## SiH2F(a) → SiHF(a) + H(a) on the Ru(0001) facet
rev-vdW-DF2 results
remark: this method missed its lab check
activation energy from the adsorbed reactant: 0.01 eV

## the reaction CH2C(O)CHCHCHCHCH* → CH2C(O)CHCHCH* + C2H2* on Mo(110)
r²SCAN+rVV10//rev-vdW-DF2 results
remark: the same calculation in rev-vdW-DF2 missed its lab check
activation energy from the adsorbed reactant: 0.78 eV

## SiCl2(ads) → SiCl(ads) + Cl(ads) on Ni-terminated δ-Ni2Si(100) (axes b < a < c)
r²SCAN+rVV10//rev-vdW-DF2 results
remark: the same calculation in rev-vdW-DF2 missed its lab check
activation energy from the adsorbed reactant: 0.17 eV
apparent activation energy relative to the gas-phase reactant: -3.04 eV

## Ti(C2H5)Cl3* decomposition to TiCl3* + C2H5* on an Al-terminated γ-TiAl(110) slab
RPBE//rev-vdW-DF2 results
activation energy from the adsorbed reactant: 0.61 eV

## dissociation of adsorbed NH into adsorbed H and N on Si-terminated tetragonal MoSi2(112)
r²SCAN+rVV10//rev-vdW-DF2 results
remark: the same calculation in rev-vdW-DF2 missed its lab check
activation energy from the adsorbed reactant: 1.37 eV

## splitting of surface-bound IrH into adsorbed iridium and hydrogen atoms on Ir(111)
optB88-vdW//rev-vdW-DF2 results
remark: the same calculation in rev-vdW-DF2 missed its lab check
activation energy from the adsorbed reactant: 0.42 eV

## SiFI(ads) → SiF(ads) + I(ads) on Si-terminated CoSi2(111)
optB88-vdW//rev-vdW-DF2 results
remark: the same calculation in rev-vdW-DF2 missed its lab check
activation energy from the adsorbed reactant: 0.42 eV

## Al(CH3)Cl(ads) → AlCl(ads) + CH3(ads) on W(110)
rev-vdW-DF2 results
remark: this method missed its lab check; a bond is so stretched that an adsorbate may be little more than its pieces; the barrier may be far too high, as the path may not begin at the reactant's lowest pose
activation energy from the adsorbed reactant: 0.61 eV

## the reaction CH3CHCH2* → CH3CHCH* + H* on Si-terminated NiSi2(111)
rev-vdW-DF2 results
remark: this method missed its lab check
activation energy from the adsorbed reactant: 1.34 eV
apparent activation energy relative to the gas-phase reactant: 0.27 eV

## the reaction Al(N(CH3)2)I* → AlI* + N(CH3)2* on Al-terminated Al3Ta(110)
optB88-vdW//rev-vdW-DF2 results
remark: the same calculation in rev-vdW-DF2 missed its lab check
activation energy from the adsorbed reactant: 1.12 eV

## surface decomposition of SiFI3* to SiI3* + F* on the Si termination of TiSi2(111) in the C54 phase
r²SCAN+rVV10//rev-vdW-DF2 results
remark: the same calculation in rev-vdW-DF2 missed its lab check; the path may rise further; only an estimate, as no saddle converged; further bonds break past the saddle
activation energy from the adsorbed reactant: 0.35 eV
apparent activation energy relative to the gas-phase reactant: -0.28 eV

## the reaction CO2* → CO* + O* on Rh(111) precovered with 9.9 O per nm², 1.01 nm² cell
RPBE//rev-vdW-DF2 results
remark: the layer rearranges into a higher form than its reference, and a lower one may exist; the search may have missed a lower arrangement of the layer; the reactant is unbound in this method, so this means little
activation energy from the adsorbed reactant: 2.88 eV

## CH2CHC(ads) → CH2CC(ads) + H(ads) on Al-terminated Al3Ti(110)
optB88-vdW//rev-vdW-DF2 results
remark: the same calculation in rev-vdW-DF2 missed its lab check
activation energy from the adsorbed reactant: 1.20 eV

## the reaction CH3N(CH3)CH2C(CH3)(O)O* → CH3N(CH3)CHC(CH3)(O)O* + H* on Cu(111)
r²SCAN+rVV10//rev-vdW-DF2 results
remark: the same calculation in rev-vdW-DF2 missed its lab check
activation energy from the adsorbed reactant: 1.07 eV

## reaction Ti(NH2)(Cp)* → Ti(Cp)* + NH2* on N/Ti-terminated TiN(100)
optB88-vdW//rev-vdW-DF2 results
remark: the same calculation in rev-vdW-DF2 missed its lab check
activation energy from the adsorbed reactant: 1.83 eV